Computed values

Task: estimate the r2SCAN with spin–orbit coupling + Boltzmann transport with a constant mean free path result for CaGa2 (space group P63/mmc) (r2SCAN structure) (remark: not checked against measurements).
Answer: transverse orbital magnetoresistance Δρ/ρ (averaged over three axes, with field times mean free path at 100 T nm) 1.8 %, transverse orbital magnetoresistance Δρ/ρ (averaged over three axes, with field times mean free path at 1000 T nm) 100 %, longitudinal orbital magnetoresistance Δρ/ρ (averaged over three axes, with field times mean free path at 100 T nm) 0.22 % and longitudinal orbital magnetoresistance Δρ/ρ (averaged over three axes, with field times mean free path at 1000 T nm) 5.5 %

Q: What does PBE0-D3(BJ)//ωB97X-D3(BJ) give for dissociative electron attachment to gas-phase CH2(SiH3)2 yielding SiH3CHSiH3⁻ + H (parent molecule: 1,3-disilapropane) (remark: not checked against measurements)?
A: The thermochemical threshold energy at 0 K is 2.33 eV.

Q: What does HSE06 on r2SCAN geometries give for an In atom (with a share of the trapped electrons; neighbours O at 2.14, 2.14, 2.20 and 2.31 Å; nearest metal Ga at 2.78 Å; 1.9 Å from the defect) at an O vacancy (charge 0; the missing O was bonded to 1 In, 1 Ga and 1 Zn; nearest metals Ga at 1.5 Å, In at 1.9 Å, Zn at 2.2 Å, Ga at 3.3 Å and Ga at 3.4 Å) in InGaZnO4 (amorphous, low density, 4.75 g/cm³) (remark: such values missed their lab check, which had only other elements; a learned potential made the glass; the sign means little, as η is near 1)?
A: The quadrupole coupling C_Q of ¹¹⁵In is 229 MHz and the field-gradient asymmetry η is 0.93.

Q: What does HSE06+rVV10 on r2SCAN+rVV10 geometries give for one Pd atom on free-standing pristine monolayer 1H-WSe2, at 2% biaxial tension (where it lands, in a periodic sheet of 81 atoms)?
A: The highest filled level relative to the vacuum (on the atom's side) is -5.55 eV and the lowest empty level relative to the vacuum (on the atom's side) is -3.77 eV.

Task: estimate the ωB97M-V//r2SCAN+rVV10 result for ZrCl4 on hydroxylated wurtzite-phase ZnO(0001) carrying 5.6 μ-OH groups per nm² (coverage 0.92 per nm², intact) (remark: not checked against measurements; the slab has an unscreened polarization field; a bond of the surface opens).
Answer: adsorption energy (negative if bound) -3.97 eV

Task: estimate the r2SCAN result for wurtzite ZnO:Mg with 50% cation substitution and Mg columns running along the c axis (stress-free, Zn24Mg24O48 cell) (remark: not checked against measurements).
Answer: lattice constant a 3.254 Å and lattice constant c 5.151 Å

Q: What does rev-vdW-DF2 give for the reaction Ta((CH3)3CN)(N(CH3)2)3(g) + 2 SiH2I2(g) → TaSi2(s) + CH3C(CH2)CH3(g) + 2 CH3NCH2(g) + 2 HCN(g) + 7/2 H2(g) + 4 HI(g) (remark: this method missed its lab check, putting depositions too far uphill)?
A: The electronic reaction energy is 9.05 eV, the reaction free energy with each gas at 1 bar (200 °C) is 1.55 eV, the reaction free energy with each gas at 1 bar (300 °C) is 0.25 eV and the reaction free energy with each gas at 1 bar (400 °C) is -1.06 eV.

Q: What does PW6B95-D3(BJ)//ωB97X-D3(BJ) give for the gas-phase reaction CH3CH2OH + Si(O)(OSiH3)3 → CH3CHOH + Si(OH)(OSiH3)3 (second reactant: a molecular model of a non-bridging oxygen, which is an Si-O radical; surface modeled: silica) (remark: not checked against measurements)?
A: The reaction enthalpy at 298 K is -114.1 kJ/mol.

Q: What does HSE06 give for Cu5As2 (space group Ibam) (r2SCAN structure, axes c < a < b)?
A: The mean Fermi velocity is 7.77 ×10⁵ m/s.

Task: estimate the transition-state theory on rev-vdW-DF2//r2SCAN+rVV10 result for the reaction C2H5S* → C2H5* + S* at a full inhibitor layer of diethyl sulfide (bound by Et2S → C2H5S* + C2H5*; 2.7 per nm²) on clean tungsten (110) surface (1.48 nm² cell) (remark: r2SCAN+rVV10 missed its lab check on layers' densities and losses; the products may lie far above their lowest places).
Answer: log10 of the reverse rate constant in s⁻¹ (250 °C) 3.6

Q: What does PBE0-D3(BJ)//ωB97X-D3(BJ) give for the gas-phase dissociative electron attachment e⁻ + SiH3(dmae) → SiH3 + dmae⁻ (dmae: 2-dimethylaminoethoxo) (remark: not checked against measurements)?
A: The thermochemical threshold energy at 0 K is 2.82 eV.

Q: What does r2SCAN+rVV10 give for a Pca2_1 HfO2 (011) slab in vacuum (8 cation layers) (polar axis c, with 2 H2O taken up on each face and 1 × (H⁺ taken off on the positive face and H⁺ added on the negative face) per 37 Å² cell) (remark: not checked against measurements)?
A: The mean bond length of O bound to 3 cations (at the polarization's negative face) is 2.08 Å, the mean Bader charge of O bound to 3 cations (at the polarization's negative face) is -1.29 e, the mean bond length of OH bound to 1 cation (at the polarization's negative face) is 2.07 Å, the mean Bader charge of OH bound to 1 cation (at the polarization's negative face) is -0.69 e, the mean bond length of OH bound to 2 cations (at the polarization's negative face) is 2.23 Å and the mean Bader charge of OH bound to 2 cations (at the polarization's negative face) is -0.72 e.

Task: estimate the r2SCAN ΔSCF on r2SCAN+rVV10 geometries result for a Hf atom (in C2H6HfO2; bonded to 2 O, and to 3 O of the surface) of the adsorbed product of the step O-H* + O-Hf(OMe)3* → (O)2Hf(OMe)2* + MeOH (earlier: Hf(OMe)4 monomer binds at O-H and loses OMe as MeOH) on amorphous SiO2 with 4.1 OH per nm² (coverage 0.69 per nm²) (remark: not checked against measurements; one small patch, and a learned potential made the glass; the surface is metastable, as it has a lower form; the product may have lower forms; less sure for a transition metal in a compound).
Answer: core-level Hf 4f7/2 binding-energy shift (relative to Hf bonded to 4 O in gaseous Hf(OMe)4) 0.96 eV, initial-state part of the Hf 4f7/2 shift (relative to Hf bonded to 4 O in gaseous Hf(OMe)4) 1.55 eV and final-state (screening) part of the Hf 4f7/2 shift (relative to Hf bonded to 4 O in gaseous Hf(OMe)4) -0.59 eV

Q: What does scalar-relativistic ωB97M-V give for an isolated pair of neutral Y and Zr atoms (lowest electronic state found, relative to the separate atoms) (remark: not checked against measurements)?
A: The interaction energy (2.2 Å apart) is -0.691 eV and the interaction energy (2.4 Å apart) is -0.920 eV.

Task: estimate the HSE06 on r2SCAN geometries result for a Zn atom (neighbours O at 1.84, 1.85 and 2.01 Å; nearest metal In at 2.95 Å; 2.48 Å from the defect) at an O vacancy (charge +1; the missing O was bonded to 1 In, 1 Ga and 2 Zn; nearest metals In at 1.6 Å, Zn at 2.3 Å, Zn at 2.5 Å, Ga at 2.7 Å and Zn at 3.5 Å) in amorphous InGaZnO_x (In/Ga/Zn molar ratio 1/1/2) (remark: a learned potential made the glass; this form is never the stable one in HSE06).
Answer: net s spin on the atom (in its PAW sphere) -0.004 electrons, net p spin on the atom (in its PAW sphere) 0.012 electrons and net d spin on the atom (in its PAW sphere) 0.021 electrons

Task: estimate the r2SCAN result for an In atom (with a share of the trapped electrons; neighbours O at 2.16, 2.27, 2.35 and 2.45 Å; nearest metal In at 2.91 Å; 2.9 Å from the defect) at interstitial H (charge -1; as a hydroxyl; nearest metals Zn at 2.4 Å, Ga at 2.9 Å, In at 2.9 Å, In at 2.9 Å and In at 3.0 Å) in amorphous InGaZnO_x (In/Ga/Zn molar ratio 2/1/1) (remark: not checked against measurements; a learned potential made the glass; it may ionize in a larger cell; metals trap two of the electrons, and in HSE06 such forms are almost never as stable as charge +1; without the cell's charged background, about 0.2 eV higher per unit of positive charge; with the core hole its sign may differ).
Answer: initial-state In 1s binding-energy shift (relative to its element's mean in the defect-free film) 0.35 eV and initial-state In 1s binding-energy shift (relative to the same atom without the defect) 0.08 eV